Calculated properties

LAK run on TaNbWAg3 (Pm) (remark: doubtful: it includes the strain energy of another functional's geometry) finished: E_f = 0.66 eV/atom
r2SCAN meta-GGA run on CaPtP (P6_3/mmc) finished: E_f = -1.26 eV/atom
GGA-PBEsol run on LuGa2N3 (Imm2) finished: E_f = -0.84 eV/atom
HSE06 hybrid DFT run on ordered ZrVSn0.5Ge0.5 (Imma) finished: E_f = -0.58 eV/atom
PET-MAD-S 1.6 (machine-learned potential) run on LiCuGa2Se4 (I-4) finished: E_f = -0.82 eV/atom
HSE06 hybrid DFT run on HfNi2Si2 (I4/mmm) (remark: doubtful: it includes the strain energy of another functional's geometry) finished: E_f = -0.81 eV/atom
r2SCAN+rVV10 run on FrMnBr2Cl (Cmcm) (remark: not the ground state) finished: E_f = -1.86 eV/atom
GGA-PBEsol run on Na3InP2O8 (C2/m) finished: E_f = -2.22 eV/atom
r2SCAN+rVV10 run on ZnCdAl2As2O2 (P21) finished: E_f = -1.13 eV/atom
PET-OMAD-S (machine-learned potential) run on LiZnSeCl (R3m) finished: E_f = -1.19 eV/atom
DFT-LDA run on Hf3SnSe8 (P-3m1) finished: E_f = -1.04 eV/atom
MS1 run on BaLaTi2O5 (P4/mmm) (remark: doubtful: it includes the strain energy of another functional's geometry) finished: E_f = -3.13 eV/atom